DFT results

1. first-order saddle point in the aqueous H3O⁺ acid hydrolysis of the Zr-O bond of the Zr(OH)3-OZr(OH)3 cluster modelling ZrO2, 6 further explicit waters, etchant at 1 mol/L, hydrolysis; at this point: Zr-O forms and Zr-O breaks: B3LYP-D4/C-PCM internuclear distance of the scissile Zr–O bond to the leaving group 2.974 Å, absolute value of the imaginary frequency 75 1/cm, interatomic distance r(Zr-O) for the developing bond 2.364 Å, angle between the forming bond and the leaving-group bond 56 °